Computed values

GaN, complex formed by a Ga vacancy and a H interstitial, charge +1, spin 3/2, about Cs symmetry, nucleus: Ga with 4 N at 1.93 to 1.95 Å, 1.95 Å from the atom with the most spin, mean of 2 alike
functional: HSE06
remark: a state with opposed spins is lower; the ground state is unsure; the isotropic part lacks core polarization
Fermi contact term for ⁶⁹Ga: -32.5 MHz
⁶⁹Ga anisotropic hyperfine parameter b (A∥ = a + 2b): 1.03 MHz